the gas-phase reaction LaCp3(thf) → LaCp3 + THF (thf: tetrahydrofuran) was studied in a collision-limit estimate on ωB97M-V//PBE0-D3(BJ) (remark: not checked against measurements), where its log10 of an upper bound on the high-pressure rate constant in s⁻¹ (200 °C) equals 9.6, its log10 of an upper bound on the high-pressure rate constant in s⁻¹ (300 °C) equals 11.2 and its log10 of an upper bound on the high-pressure rate constant in s⁻¹ (400 °C) equals 12.3. the gas-phase reaction Ge(triaz)2 → Ge(triaz) + triaz (triaz: 1,3-diisopropyltriazenido) was studied in a collision-limit estimate on ωB97M-V//PBE0-D3(BJ) (remark: not checked against measurements), where its log10 of an upper bound on the high-pressure rate constant in s⁻¹ (200 °C) equals -9.9, its log10 of an upper bound on the high-pressure rate constant in s⁻¹ (300 °C) equals -4.4 and its log10 of an upper bound on the high-pressure rate constant in s⁻¹ (400 °C) equals -0.5. the gas-phase reaction [In(NMe2)3]2 → 2 In(NMe2)3 was studied in a collision-limit estimate on PBE0-D3(BJ) (remark: not checked against measurements), where its log10 of an upper bound on the high-pressure rate constant in s⁻¹ (200 °C) equals -0.6, its log10 of an upper bound on the high-pressure rate constant in s⁻¹ (300 °C) equals 3.0 and its log10 of an upper bound on the high-pressure rate constant in s⁻¹ (400 °C) equals 5.5. the gas-phase reaction Ti(iPr)(NMe2)3 → Ti(NMe2)3 + iPr was studied in a collision-limit estimate on ωB97M(2)//PBE0-D3(BJ) (remark: not checked against measurements), where its log10 of an upper bound on the high-pressure rate constant in s⁻¹ (200 °C) equals -7.0, its log10 of an upper bound on the high-pressure rate constant in s⁻¹ (300 °C) equals -2.4 and its log10 of an upper bound on the high-pressure rate constant in s⁻¹ (400 °C) equals 0.9.